First-principles data

A Zn atom (bonded to 4 O; 3.22 Å from the defect) at interstitial H (charge -1; as H on metal; nearest metals Zn at 1.7 Å, In at 1.9 Å, Zn at 2.7 Å, Zn at 2.8 Å and Zn at 3.0 Å) in amorphous In-Zn oxide (In:Zn = 1:5) was studied in LAK on r2SCAN geometries (remark: such values missed their lab check; a learned potential made the glass; usually not the lowest form at this charge; includes a lasting rearrangement of the glass), where its C_Q(⁶⁷Zn) equals 22.4 MHz.
Within HSE06 on r2SCAN geometries, a Zn atom (bonded to 3 O; to 4 O without the defect; 1.80 Å from the defect) at an O vacancy (charge +2; the missing O was bonded to 1 Ga and 2 Zn; nearest metals Zn at 1.8 Å, Zn at 1.8 Å, Ga at 2.9 Å, Zn at 3.1 Å and Zn at 3.5 Å) in amorphous Ga-Zn oxide (Ga:Zn = 1:5) (remark: such values missed their lab check; a learned potential made the glass) is found to have a C_Q(⁶⁷Zn) of 49.8 MHz.